DFT results

Compound  Method  Energy relative to the starting structure [eV]
HfO2: monoclinic HfO2 with 1 C and 2 N added, and 2 O removed, structure 663e6f  Ours   (PBEsol)  -3.58
Si: silicon with 1 C, 1 P and 1 H added, and 1 Si removed, in charge state +2, structure 48bf93  Ours   (PBEsol)  -2.42